Formula	Symmetry	Case	Theory	Remark	La impurity formation energy, referenced to bulk La and bulk Mo [eV]
Mo3Al	Pm-3n	lanthanum-for-molybdenum substitution (La(Mo))	optB86b-vdW on r2SCAN geometries	not checked against measurements	3.68